First-principles data

crystal  space group  functional  remark  E_mix (ref. Zr2Sn3S5Se5 and Hf2Sn3S5Se5, both P3m1) [meV per atom]
HfZrSn3S5Se5  P3m1  rev-vdW-DF2  doubtful: it includes the strain energy of another functional's geometry  1.176